DFT results

We ran r²SCAN+rVV10 on C14H38N4NiO10 (space group P-1) and found that its elastic constant C24 is 2.3 GPa, its elastic constant C25 is 2.8 GPa, its elastic constant C26 is 6.9 GPa, its elastic constant C34 is 2.5 GPa, its elastic constant C35 is 1.5 GPa and its elastic constant C36 is 2.9 GPa.
We ran r²SCAN on Ru3 Y3 Zn1 (space group Cmcm, no. 63) and found that its elastic constant C11 is 136 GPa, its elastic constant C12 is 71.7 GPa, its elastic constant C13 is 82.2 GPa, its elastic constant C22 is 140 GPa, its elastic constant C23 is 97.6 GPa and its elastic constant C33 is 154 GPa.
We ran r²SCAN+rVV10 on Tl3Ba2US6 (space group C2/m) and found that its elastic constant C44 is 16.9 GPa, its elastic constant C55 is 22.7 GPa, its elastic constant C66 is 17.9 GPa, its elastic constant C15 is -6.1 GPa, its elastic constant C25 is 7.0 GPa and its elastic constant C35 is 1.1 GPa.
When H2 K1 O6 P2 V1 (space group Cmc21, no. 36) is calculated with r²SCAN+U, the elastic constant C44 is 14.9 GPa, the elastic constant C55 is 14.9 GPa and the elastic constant C66 is 49.5 GPa.
When Ba1 Ca8 Sr3 (space group Cm, no. 8) is calculated with r²SCAN, the elastic constant C11 is 21.2 GPa, the elastic constant C12 is 12.1 GPa, the elastic constant C13 is 11.8 GPa, the elastic constant C22 is 29.0 GPa, the elastic constant C23 is 2.0 GPa and the elastic constant C33 is 31.0 GPa.
We ran r²SCAN+U on Ca1 Fe1 O8 P2 Sr1 (space group P-1, no. 2) and found that its elastic constant C11 is 122 GPa, its elastic constant C12 is 53.3 GPa, its elastic constant C13 is 62.6 GPa, its elastic constant C22 is 156 GPa, its elastic constant C23 is 55.6 GPa and its elastic constant C33 is 145 GPa.
We ran r²SCAN+U on Cr2 O5 V1 (space group I41/amd, no. 141) and found that its elastic constant C11 is 353 GPa, its elastic constant C12 is 157 GPa, its elastic constant C13 is 120 GPa, its elastic constant C33 is 215 GPa, its elastic constant C44 is 69.0 GPa and its elastic constant C66 is 67.5 GPa.
We ran r²SCAN on SrNi2Si2 (space group Cmcm) and found that its elastic constant C11 is 197 GPa, its elastic constant C12 is 70.6 GPa, its elastic constant C13 is 9.5 GPa, its elastic constant C22 is 158 GPa, its elastic constant C23 is 42.3 GPa and its elastic constant C33 is 89.9 GPa.
We ran r²SCAN+U on Co4 Na10 O9 (space group P-1, no. 2) and found that its elastic constant C45 is 4.2 GPa, its elastic constant C46 is -2.3 GPa and its elastic constant C56 is -1.2 GPa.
When SrLa3Pd8 (space group R3m) is calculated with r²SCAN, the elastic constant C11 is 156 GPa, the elastic constant C12 is 87.4 GPa, the elastic constant C13 is 80.4 GPa, the elastic constant C33 is 165 GPa, the elastic constant C44 is 27.4 GPa and the elastic constant C14 is -9.8 GPa.
When Ca1 Mn2 O14 P4 (space group P1, no. 1) is calculated with r²SCAN+U, the elastic constant C44 is 20.8 GPa, the elastic constant C55 is 27.5 GPa, the elastic constant C66 is 35.5 GPa, the elastic constant C14 is -1.5 GPa, the elastic constant C15 is -16.4 GPa and the elastic constant C16 is -11.2 GPa.
When S1 Se2 Te1 W2 (space group P3m1, no. 156) is calculated with r²SCAN+rVV10, the elastic constant C11 is 199 GPa, the elastic constant C12 is 43.5 GPa, the elastic constant C13 is 11.3 GPa, the elastic constant C33 is 50.5 GPa, the elastic constant C44 is 16.6 GPa and the elastic constant C14 is -0.1 GPa.